We ran r²SCAN on Ti$_{2}$SiP$_{3}$ in P-4m2 and found that its volume-normalized absorption cross section of a small nanosphere in water (400–700 nm) is 8.0 μm²/μm³ and its volume-normalized absorption cross section of a small nanosphere in water (700–1350 nm) is 4.1 μm²/μm³.

We ran r²SCAN on Al$_{2}$Ru$_{3}$Pr$_{5}$ in I2$_{1}$3 and found that its volume-normalized absorption cross section of a small nanosphere in water (400–700 nm) is 11 μm²/μm³ and its volume-normalized absorption cross section of a small nanosphere in water (700–1350 nm) is 3.9 μm²/μm³.

When Pd$_{2}$BaGe in Cmcm is calculated with r²SCAN, the volume-normalized absorption cross section of a small nanosphere in water (400–700 nm) is 21 μm²/μm³ and the volume-normalized absorption cross section of a small nanosphere in water (700–1350 nm) is 6.1 μm²/μm³.

When Cu$_{6}$LaSr$_{2}$ in P6/mmm is calculated with r²SCAN, the volume-normalized absorption cross section of a small nanosphere in water (400–700 nm) is 25 μm²/μm³ and the volume-normalized absorption cross section of a small nanosphere in water (700–1350 nm) is 6.5 μm²/μm³.

When Y4Bi2AsTe in P2/m is calculated with r2SCAN+rVV10, the volume-normalized absorption cross section of a small nanosphere in water (400–700 nm) is 10 μm²/μm³ and the volume-normalized absorption cross section of a small nanosphere in water (700–1350 nm) is 5.5 μm²/μm³.

When La2LuS3 in P-3m1 is calculated with r²SCAN, the volume-normalized absorption cross section of a small nanosphere in water (400–700 nm) is 52 μm²/μm³ and the volume-normalized absorption cross section of a small nanosphere in water (700–1350 nm) is 6.4 μm²/μm³.

When InZnAu$_{4}$ in Imma is calculated with r²SCAN, the volume-normalized absorption cross section of a small nanosphere in water (400–700 nm) is 20 μm²/μm³ and the volume-normalized absorption cross section of a small nanosphere in water (700–1350 nm) is 2.0 μm²/μm³.

We ran r²SCAN on Sr2Sc4As3O2 in I4/mmm and found that its volume-normalized absorption cross section of a small nanosphere in water (400–700 nm) is 9.2 μm²/μm³ and its volume-normalized absorption cross section of a small nanosphere in water (700–1350 nm) is 13 μm²/μm³.